First-principles data

In₂GaPAs₂ in #8; SCAN; conduction-band effective mass: 0.03 m0
ordered Si₀.₅Ge₀.₅ in #156; DFT (PBEsol); conduction-band effective mass: 0.27 m0
MgZn₅O₆ in #164, uniaxial strain ε = -2% along [112̄0]; DFT (PBE); conduction-band effective mass: 0.20 m0
AlBN2 in Cm, -0.5% biaxial strain in the (001) plane; r2SCAN+rVV10; conduction-band effective mass: 0.76 m0
ordered W₀.₅Mo₀.₅O₃ in #4, under uniaxial strain of -2.25% in the [010] direction, other dimensions fixed; DFT (PBEsol); conduction-band effective mass: 0.61 m0
AlB₇N₆P₂ in #8, P = 1.5 GPa; PBE+D3(BJ); conduction-band effective mass: 0.65 m0
layered LiCoO₂; AM05; conduction-band effective mass: 1.53 m0
BaSnO2 in Cmc21; LAK; conduction-band effective mass: 0.72 m0
GeBi₃SbTe₇ in #156; DFT (PBE); conduction-band effective mass: 0.12 m0
ordered Sn₀.₅Ge₀.₅S in #11, at the lattice parameters of SnGeSe₂; SCAN (remark: doubtful); conduction-band effective mass: 0.35 m0
cubic CsPbBr₃; r2SCAN meta-GGA; conduction-band effective mass: 0.23 m0
In2Al3AsSb4 in Imm2; rSCAN; conduction-band effective mass: 0.06 m0
ordered Ta₁.₅Nb₀.₅O₅ in #38, uniaxial strain ε = +0.5% along [100]; DFT (PBEsol); conduction-band effective mass: 0.84 m0
CsCaH3 in Pm-3m; DFT-LDA; conduction-band effective mass: 0.42 m0
LaScBr₄Cl₂ in #6, uniaxial strain ε = +0.75% along [001]; SCAN; conduction-band effective mass: 1.97 m0
YSc2GaN4 in I4/mmm; DFT (PBEsol); conduction-band effective mass: 0.27 m0
ScCu₂InO₄ in #12, uniaxial strain ε = +1.5% along [001]; GLLB-SC; conduction-band effective mass: 0.52 m0
CaPbCrNbO6 in F-43m; DFT (PBE); conduction-band effective mass: 0.59 m0
CsKGe2Cl6 in P4/mmm, on the lattice of CsRbGe2Cl6; DFT (PBEsol) (remark: doubtful: the result may have an error that comes from the set-up or the analysis); conduction-band effective mass: 0.13 m0
Ba2ScTaO6 in Pmm2, +3% uniaxial strain along [100]; DFT (PBE) (remark: doubtful); conduction-band effective mass: 0.52 m0
Hf₂ZrS₂Se₄ in #8; PBE+D3(BJ) (remark: doubtful); conduction-band effective mass: 0.47 m0
CsNbO₃ in #38; r2SCAN meta-GGA (remark: doubtful); conduction-band effective mass: 1.45 m0
Zn3GeO4 in R3m; rev-vdW-DF2 (remark: doubtful: the gap is so narrow that the bands may be inverted); conduction-band effective mass: 0.16 m0
HfPtS2Se2 in P2/m; r2SCAN+D3(BJ)-ATM; conduction-band effective mass: 0.42 m0
ordered AlAs₀.₂₅Sb₀.₇₅ in #215; PBE+D3(BJ); conduction-band effective mass: 0.18 m0
Tl₂SrPbI₆ in #12, (001)-plane biaxial strain: -4.5%; DFT (PBEsol); conduction-band effective mass: 0.30 m0
Pd₃Nb₂Te₈ in #55; r2SCAN meta-GGA (remark: doubtful: the gap is so narrow that the bands may be inverted); conduction-band effective mass: 0.41 m0
ordered Mg₀.₂₅Zn₀.₇₅O in #156, (112̄0)-plane biaxial strain: -2.4%; AM05; conduction-band effective mass: 0.22 m0
ScGa2AlN4 in P3m1, +1.2% biaxial strain in the (0001) plane; r2SCAN meta-GGA; conduction-band effective mass: 0.23 m0
Mg₃Hf₂O₇ in #36, under biaxial strain of +4.5% in the (001) plane, other dimensions fixed; r2SCAN meta-GGA; conduction-band effective mass: 0.40 m0
anatase TiO₂, (110)-plane biaxial strain: -1%; GFN1-xTB (tight binding) (remark: doubtful); conduction-band effective mass: 1.03 m0 [measured: unstrained TiO2 (anatase, I41/amd): electron mass 1 m_e (single crystal)]
Pb4ZnSe5 in I4/mmm; DFT-LDA (remark: doubtful: the gap is so narrow that the bands may be inverted); conduction-band effective mass: 0.21 m0